Calculated properties

Crystal  Space group  Case  Theory  Remark  Result
Heusler LuNi2Sn  Fm-3m  r2SCAN-optimized geometry  LAK + Boltzmann transport with a constant mean free path  not checked against measurements  transverse Lorentz-force magnetoresistance Δρ/ρ (mean over three axes, B × MFP = 100 T nm) 1.3 %; transverse Lorentz-force magnetoresistance Δρ/ρ (mean over three axes, B × MFP = 1000 T nm) 33 %; longitudinal orbital magnetoresistance Δρ/ρ at Bℓ = 100 T nm, averaged over three axes 0.84 %; longitudinal orbital magnetoresistance Δρ/ρ at Bℓ = 1000 T nm, averaged over three axes 16 %
the aqueous equilibrium [TaO(OH)3(H2O)2] + C3H4O4 ⇌ [Ta(C3H2O4)(OH)3(H2O)] + 2 H2O  -  ligand, in any protonation state: malonate  r2SCAN-D4/SMD//B3LYP-D4 with no outer waters  not checked against measurements, and ωB97M-V/SMD's mean absolute error on binding constants is 8.1 log units  log K_eq at 25 °C 9.1
bare Ru(0001) slab  -  tetrakis(dimethylamido)hafnium adsorbed on a full inhibitor layer of 1,2,4-triazole (bound by triazole → C2H3N3*; 3.8 per nm²), surface cell area 1.57 nm²  transition-state theory on r2SCAN+rVV10  not checked against measurements; with estimated vibrations  Arrhenius activation energy of molecular desorption at 250 °C 0.82 eV; log10 of the attempt frequency for molecular desorption in s⁻¹ at 250 °C 19.1; log10 of the rate constant for non-dissociative desorption in s⁻¹ at 150 °C 9.2; log10 of the rate constant for non-dissociative desorption in s⁻¹ at 250 °C 11.1; log10 of the rate constant for non-dissociative desorption in s⁻¹ at 350 °C 12.4
magnesia (MgO)  Fm-3m  Mg primary knock-on atom (PKA), struck atom bonded to 6 O, 97.2 eV transferred, single event, 184 atoms per cell, 0 K, initial momentum along [-0.1 0.11 -1], 8° off the direction to a bonded atom, O lying 2.1 Å downrange at a lateral offset of 0.3 Å  PBEsol on r2SCAN geometries  not checked against measurements  excess energy of the relaxed damaged cell over the undamaged cell 9.31 eV